DFT results

Si0.5Ge0.5(100)-2×1 with 1 ML of Cl (one on every dimer atom), C atom (in C6H16NSi; bonded to H, N and 2 C; one of 2 alike) of reacted SiH3(NiPr2) (split into C6H16ClNSi (with Cl from the slab, with no bond to the surface) and H (on Ge)), coverage 0.82 per nm² | PBEsol ΔSCF on r2SCAN+rVV10 geometries (remark: not checked against measurements; one random arrangement of the alloy; other products may be lower) | core-level C 1s binding-energy shift (relative to C bonded to H, N and 2 C in gaseous SiH3(NiPr2)): -0.43 eV
adsorbate-free Mo(110), C atom (bonded to 3 H and Al, and to Mo of the surface) of intact adsorbed AlMe2(OiPr), coverage 0.89 per nm² | PBEsol ΔSCF on r2SCAN+rVV10 geometries (remark: not checked against measurements; at best metastable, as a reacted form is lower) | core-level C 1s binding-energy shift (relative to C bonded to 3 H and Al in gaseous AlMe2(OiPr), 1.95 Å from its heavy neighbour, after adding the adsorbate-free surface's work function): -1.39 eV
adsorbate-free Ir(111), C atom (in C14H17Ru; bonded to H, 2 C and Ru; one of 4 alike) of reacted Ru(EtCp)2 (split into C14H17Ru (on Ir) and H (on Ir)), coverage 0.98 per nm² | PBEsol ΔSCF on r2SCAN+rVV10 geometries (remark: not checked against measurements; other products may be lower; a charge-transfer final state, so the main line may lie higher) | core-level C 1s binding-energy shift (relative to C bonded to H, 2 C and Ru in gaseous Ru(EtCp)2, a mean over 8 such atoms, after adding the adsorbate-free surface's work function): 0.31 eV
α-Al2O3 (0001) (hydroxylated, bridging OH: 15.3 nm⁻²), C atom (bonded to 2 H and 2 C; one of 2 alike) of intact adsorbed Mg(EtCp)2, coverage 0.73 per nm² | PBEsol ΔSCF on r2SCAN+rVV10 geometries (remark: not checked against measurements; partly dissociated, with a bond stretched by over 18%) | core-level C 1s binding-energy shift (relative to C bonded to 2 H and 2 C in gaseous Mg(EtCp)2): -2.35 eV
GaN(0001) with its top Ga layer fully capped by OH and H2O in a 3:1 ratio, C atom (in C2H5Zn; bonded to 3 H and C) of the adsorbed product of the step O-H* + ZnEt2 → O-ZnEt* + C2H6, coverage 0.95 per nm² | r2SCAN ΔSCF on r2SCAN+rVV10 geometries (remark: not checked against measurements; the slab has an unscreened polarization field; the surface is metastable, as it has a lower form; the product may have lower forms) | C 1s core-level shift (CLS) relative to C bonded to 3 H and C in gas-phase ZnEt2: -1.29 eV | initial-state part of the C 1s shift (relative to C bonded to 3 H and C in gaseous ZnEt2): -0.38 eV | final-state (screening) component of the C 1s core-level shift relative to C bonded to 3 H and one C neighbour in gaseous diethylzinc: -0.91 eV
SiO2 on the polar faces of 4H-SiC, C atom (bonded to 3 C at 1.55 to 1.57 Å; 0.5 Å from the defect's centre; 6.6 Å into the 4H-SiC from the interface at the C face (000-1) of 4H-SiC) at a Si vacancy (charge +1; spin moment 1 μB; 6.4 Å into the 4H-SiC from the interface at the C face (000-1) of 4H-SiC) in a stack | HSE06 ΔSCF (remark: atoms' shifts narrowly missed their lab check; one small model of the interface; the mean of any spin-split line; atoms move off their sites) | C 1s core-level shift relative to the same atom in the defect-free structure: 2.67 eV
bare Ta(110), C atom (in C5H12AlO; bonded to H, O and 2 C) of reacted AlMe2(OiPr) (split into C5H12AlO (on Ta) and H (on Ta)), coverage 0.81 per nm² | RPBE ΔSCF on r2SCAN+rVV10 geometries (remark: not checked against measurements; other products may be lower) | core-level C 1s binding-energy shift (relative to C bonded to H, O and 2 C in gaseous AlMe2(OiPr), after adding the adsorbate-free surface's work function): -0.49 eV
adsorbate-free Ru(0001), C atom (bonded to H and 2 C, and to 2 Ru of the surface; one of 2 alike) of intact adsorbed Pt(MeCp)Me3, coverage 0.99 per nm² | RPBE ΔSCF on r2SCAN+rVV10 geometries (remark: not checked against measurements; partly dissociated, with a bond stretched by over 18%; at best metastable, as a reacted form is lower) | core-level C 1s binding-energy shift (relative to C bonded to H, 2 C and Pt in gaseous Pt(MeCp)Me3, a mean over 2 such atoms, after adding the adsorbate-free surface's work function): -0.83 eV